DFT results

LAK predicts that AlInO3 (R3c, #161) (cell parameters taken from ScAlO3) has an electron band mass of 0.33 m_0.